{"compound": "InAl5N6", "space_group": "Cm, no. 8", "system": "(100) biaxial strain, ε∥ = +2.4%, ε⊥ = 0", "method": "DFT-r2SCAN", "remark": "doubtful", "directionally averaged hole effective mass (harmonic mean) [m0]": 1.052}